First-principles data

C6H4Cl2CoN2 (space group Pnma) | r2SCAN+rVV10 | mean spins with what they induce (Co): 3 μB
Pbcn Mo2C(010)/P2_1/c La2Si2O7(001) interface | r2SCAN+rVV10 | shortest distance across: 2.07 Å | interface dipole: 0.22 eV
Ge2IrNi (space group Pmn2_1) | r²SCAN | field gradient Vzz (Ir): 14.4 ×10²¹ V/m² | field gradient's asymmetry (Ir): 0.08
interface between Bi(0001) and C-terminated WC(0001) | r2SCAN+rVV10 | work of adhesion (at most twice the metal's surface energy): 0.54 J/m²
Ti2Cu3–AlGaSb2(001) interface | r2SCAN with HSE06 band edges (remark: this method failed its lab check) | electron barrier: 0.02 eV | hole barrier: 0.83 eV
Cr4CuInS8 (space group R3m) | r2SCAN with spin–orbit coupling | magnetic anisotropy constant: -0.0093 MJ/m³ | magnetic anisotropy energy: -0.0037 meV per magnetic atom
KH2PO4 (space group Fdd2), at 300 K | r²SCAN | lattice thermal conductivity in 100 nm grains: 1.8 W/(m K) | lattice thermal diffusivity: 1.1 mm²/s | heat capacity weighted anharmonic linewidth percent of frequency: 3.1
La2AuGe3 (space group C2/m) | r²SCAN | field gradient Vzz (Au): 9.86 ×10²¹ V/m² | field gradient's asymmetry (Au): 0.15 | quadrupole coupling size (Au): 130 MHz | highest NQR line (Au): 65.4 MHz
FeIr6Mo (space group P4/mmm) | r²SCAN | field gradient Vzz (Mo): 0.40 ×10²¹ V/m² | field gradient's asymmetry (Mo): 0.16 | quadrupole coupling size (Mo): 0.215 MHz | highest NQR line (Mo): 0.064 MHz | field gradient's asymmetry (Fe): 0.01
beta-Mg2O7V2, lithium at the magnesium position (Li_Mg), 2i site at (0.01, 0.29, 0.08), under the growth conditions most favorable for the defect | r2SCAN with HSE06 band edges (remark: further charges may be stable) | formation energy with Fermi level at valence band top (charge +3): -0.58 eV | formation energy with Fermi level at valence band top (charge +2): -0.38 eV
NSc3Si (space group Cmcm) | r²SCAN | field gradient Vzz (Si): 4.47 ×10²¹ V/m² | field gradient's asymmetry (Si): 0.25 | field gradient Vzz (N): 0.47 ×10²¹ V/m² | field gradient's asymmetry (N): 0.66 | quadrupole coupling size (N): 0.232 MHz | highest NQR line (N): 0.212 MHz
CrFeIrO6 (space group P-31c) | r2SCAN+U | field gradient Vzz (Ir): 1.92 ×10²¹ V/m² | field gradient's asymmetry (Ir): 0.00 | quadrupole coupling size (Ir): 37.9 MHz | highest NQR line (Ir): 19.0 MHz
B5CaF3O7 (space group Cmc2_1), for T = 600 K | r²SCAN | frequency below which heat is carried in 100 nm grains (50%): 95 cm-1 | frequency below which heat is carried in 100 nm grains (90%): 720 cm-1
CsKBr2F2 (space group I4mm) | r2SCAN+rVV10 shifted to the HSE06 gap | Abbe number: 21
AuIn6Sr (space group P4/mmm) | r²SCAN | quadrupole coupling size (Au): 54.6 MHz | highest NQR line (Au): 27.3 MHz
Ge2IrSm (space group Immm) | r²SCAN | field gradient Vzz (Ir): -16.0 ×10²¹ V/m² | field gradient's asymmetry (Ir): 0.80 | quadrupole coupling size (Ir): 316 MHz | highest NQR line (Ir): 174 MHz
Nb2S9 (space group P-1) | r2SCAN with spin–orbit coupling (remark: The undoped crystal's own electrons and holes change the coefficient by 10 μV/K or more up to 10¹⁸ per cm³ at 900 K, and the second set's often at heavier doping and lower temperature too. Those values hang on the gap, and on giving electrons and holes the same relaxation time. r2SCAN usually makes a gap too narrow. HSE06 gives these bands a gap of 2.04 eV) | undoped Seebeck coefficient (third, 600 K): 79 μV/K | undoped Seebeck coefficient (third, 900 K): 54 μV/K
Cmcm Ta3N5(110)/P4/nmm BiOF(001) heterojunction | r2SCAN+rVV10 with HSE06 band edges (remark: this method missed its lab check) | conduction offset (film less substrate): 0.47 eV
Ca2IrNZn (space group P4/mmm) | r²SCAN | quadrupole coupling size (Ir): 877 MHz | highest NQR line (Ir): 439 MHz
Mg2Ir2Ga3 (space group C2/m) | r²SCAN | energy above hull: 43 meV/atom
Ca2IrPtAl4 (space group Amm2) | r²SCAN | field gradient Vzz (Ir): 18.6 ×10²¹ V/m² | field gradient's asymmetry (Ir): 0.17 | quadrupole coupling size (Ir): 368 MHz | highest NQR line (Ir): 185 MHz | field gradient Vzz (Pt): 17.7 ×10²¹ V/m² | field gradient's asymmetry (Pt): 0.51
Yb3Si5–diamond(110) interface | r²SCAN | interface energy: 3.41 J/m²
Mg4NiPt5 (space group P4/mmm) | r2SCAN with spin–orbit coupling | orbital moments (spins along c, Ni): 0.060 μB | orbital moments (spins along [110], Ni): 0.074 μB
Co2IrRhSe8 (space group P2/m) | r²SCAN | Curie temperature: 131 K | mean field temperature: 183 K | Curie Weiss temperature: 183 K